With GGA-PBEsol, we obtain for the (001) surface plane of orthorhombic perovskite lanthanum yttriate (11.7 Å film) a surface energy of 1.15 J/m2. With HSE, we obtain for the (010) surface plane of monoclinic As6 Sc5 Ti1 [C2/m] (5.7 Å film) (remark: doubtful: it includes the strain energy of another functional's geometry) a surface energy of 1.50 J/m2. Calculations on a film, in (100) orientation, of Si2 V2 W1 (about 10 Å thick (on the ordered crystal's own axes)) with r²SCAN yield a density of states within about 0.2 eV of the Fermi level of 0.690 states/eV per atom. Calculations on the (0001) surface of hexagonal LaH3O3 [P63/m] (9.5 Å film) with HSE yield an electron affinity of 0.99 eV.